Formula  Case  Theory  Remark  (φ_n^top − φ_n^bottom)/e at zero displacement field [V]
short-circuited Ru(0001)/ZrO2(111)/Ru(0001) capacitor with a polar Pca2_1 film  6 cation planes thick, hcp Ru strained to fit the film, abrupt single-domain model, polarization counted from cubic fluorite, with 1/2 O added for each outermost cation at its top interface  TASK on r2SCAN+rVV10 geometries  not checked against measurements; such voltages were far off in lab checks, mostly with the wrong sign  0.40